Computed values

Formula  Symmetry  Case  Functional  Remark  Ionization potential [eV]  experiment
(101̄0)-oriented wurtzite ZnSe surface  P6₃mc, hexagonal  13.8 Å thick film  PBEsol  -  5.65  ZnSe (F-43m): ionisation energy = 6.7 eV (sum of band gap and electron affinity)
Ga2TeSe  P63mc  sheet, 1 layer  r²SCAN+D3(BJ)  doubtful  5.35  -
WS₂  -  2D sheet  r2SCAN  -  5.89  -
BAs  -  sheet  PBEsol  -  4.97  -